| Formula | Symmetry | System | Method | Remark | Result | experiment |
|---|---|---|---|---|---|---|
| MoNi3Rh3 | P63/m | - | r2SCAN + spin-orbit coupling | - | MCA constant -0.31 MJ/m³; E_MCA -0.058 meV per magnetic atom | - |
| Sm2Ti2O5S2 | I4/mmm, no. 139 | r2SCAN-optimized structure | G₀W₀@r2SCAN | 4f levels left out | calculated direct gap E_g^dir 2.36 eV | band gap 2.1 eV |
| cubic C(110)/cubic TiPtGe(110) interface | - | - | r2SCAN+rVV10 | - | ideal work of separation 4.56 J/m^2; interface dipole Δ 1.57 eV | - |
| La(SO4)Cl | P2_1/c, no. 14 | T/K = 300 | DFT (r2SCAN) | - | median phonon mean free path for heat conduction 3.6 nm; median lifetime of the phonons responsible for heat conduction 2.0 ps | - |
| CaZnGe | P63/mmc | - | r2SCAN + spin-orbit coupling | The undoped crystal's own electrons and holes change the coefficient by 10 μV/K or more up to 10²⁰ per cm³ at 300 K, up to 10²⁰ at 600 K and up to 10²⁰ at 900 K, and the second set's often at heavier doping and lower temperature too. Those values, of which some even have their sign reversed, hang on the overlap, and on giving electrons and holes the same relaxation time. r2SCAN can close a real gap. HSE06 gives these bands no gap | undoped electrical conductivity over relaxation time along the c axis at 300 K 18 ×10¹⁸ per Ω m s | - |
| TiFeNiIr | Pmmm, no. 47 | - | r2SCAN + spin-orbit coupling | - | Ni orbital magnetic moment (spin quantization axis along b) 0.016 μ_B; Ir orbital magnetic moment (spin quantization axis along b) 0.036 μ_B | - |
| ZrSiO4 | I41/amd | Gd on Zr's site, in the growth that favours it most | r2SCAN with HSE06 band edges | further charges may be stable | formation energy ΔE_f with the Fermi level at the center of the bandgap -0.07 eV | - |
| La3Y2Mg3 | Immm, no. 71 | - | DFT (r2SCAN) | - | average Bader charge of Y 0.21 e | - |
| Cd2SiAs4 | Pnma, no. 62 | O_As, 4c (0.1, 0.25, 0.96) | hybrid DFT (HSE06) | - | transition level (-1/+1) above E_v 0.30 eV; transition level (-1/+1) below E_c 0.47 eV | - |
| BaCaMgBi2 | Cmc21 | electrons | HSE06 + spin-orbit coupling | - | Seebeck coefficient at 600 K and a carrier concentration of 1e+18 cm⁻³ -26 μV/K | - |
| γ-LiAlO2-type LiAlO2(100) with a Rh(001) overlayer | - | - | r2SCAN+rVV10 | - | vertical distance across the interface 2.18 Å | - |
| Mg2RuIrSn4 | Amm2 | - | DFT (r2SCAN) | - | V_zz at the Ir nucleus -8.15 ×10²¹ V/m²; Ir-site field-gradient asymmetry parameter 0.19 | - |
| Zr5NiSb3 | P6_3/mcm, no. 193 | neutral V_Sb, Sb-rich | DFT (r2SCAN) | ends as Ni on Sb's site beside a vacancy of Ni | total magnetic moment change ΔM 0.0 μ_B | - |
| Hf3O3N2 | Cm, no. 8 | S_N, 2a site (0.82, 0, 0.06), most favorable growth conditions for the defect | r2SCAN with HSE06 band edges | - | E_form at the VBM (q = +1) -1.12 eV | - |
| LiUPuSe4 | Imma, no. 74 | - | r2SCAN+rVV10 | - | average Bader charge of Li 0.90 e; average Bader charge of U 1.98 e; average Bader charge of Pu 1.74 e; average Bader charge of Se -1.16 e | - |
| MnPd5Au2 | Pbam | - | r2SCAN + spin-orbit coupling | - | MCA constant 0.65 MJ/m³; E_MCA 0.50 meV per magnetic atom | - |
| SrAu4 | I4/mmm, no. 139 | Au-197 Moessbauer spectrometry | DFT (r2SCAN) | - | gold quadrupole splitting Δ -1.94 mm/s; V_zz at the Au nucleus -18.2 ×10²¹ V/m²; Au-site field-gradient asymmetry parameter 0.20 | - |
| Ba3Fe(BO3)3 | R-3, no. 148 | - | r2SCAN + spin-orbit coupling | - | MCA constant -0.0083 MJ/m³; E_MCA -0.011 meV per magnetic atom | - |
| CrNiIr | Imm2, no. 44 | - | r2SCAN + spin-orbit coupling | - | orbital moment of Ir for c-axis magnetisation 0.009 μ_B; orbital moment μ_L of Cr with magnetisation parallel to [110] 0.023 μ_B; orbital moment μ_L of Ni with magnetisation parallel to [110] 0.000 μ_B; orbital moment μ_L of Ir with magnetisation parallel to [110] 0.013 μ_B | - |
| YZnGe | P6_3/mmc, no. 194 | - | HSE06 + spin-orbit coupling | - | thermopower of the undoped material at 300 K assuming DOS-proportional scattering -3 μV/K; thermopower of the undoped material at 600 K assuming DOS-proportional scattering -4 μV/K; thermopower of the undoped material at 900 K assuming DOS-proportional scattering -5 μV/K | - |
| Sr2Ca2Bi2S | I4/mmm, no. 139 | holes | HSE06 + spin-orbit coupling | - | Seebeck coefficient at 300 K and a carrier concentration of 1e+18 cm⁻³ 328 μV/K; Seebeck coefficient at 300 K and a carrier concentration of 1e+19 cm⁻³ 163 μV/K; Seebeck coefficient at 300 K and a carrier concentration of 1e+20 cm⁻³ 73 μV/K | - |
| Sr2TiO4 | P21/c | - | DFT (r2SCAN) | - | e⁻ polaron eff. mass 3.3 m0 | - |
| dimercury difluoride | I4/mmm, no. 139 | - | r2SCAN+rVV10 | - | V_zz at the Hg nucleus -44.2 ×10²¹ V/m²; Hg-site field-gradient asymmetry parameter 0.00; modulus of the mercury nuclear quadrupole coupling e²Qq/h 413 MHz; maximum mercury nuclear quadrupole resonance (NQR) frequency 207 MHz | - |
| MnAuAl | P4/mmm, no. 123 | - | DFT (r2SCAN) | - | V_zz at the Au nucleus -3.84 ×10²¹ V/m²; Au-site field-gradient asymmetry parameter 0.00; modulus of the gold nuclear quadrupole coupling e²Qq/h 50.7 MHz; maximum gold nuclear quadrupole resonance (NQR) frequency 25.4 MHz | - |